DFT results

Compound; System; Theory; Remark; Shortest O-Ru contact [Å]; Bader charge of the O solute [e]; Atomic volume of the O solute (Voronoi) [Å3]
interstitial O at the asymmetric 86° grain boundary (8 -9 1 5)/(4 -3 -1 -15) in hcp Ru; site ranked 120 of 143 from the most stable by a learned potential, 0.97 solute atoms per nm²; DFT-r2SCAN; the solute changed the boundary's structure; 1.94; -0.99; 10.4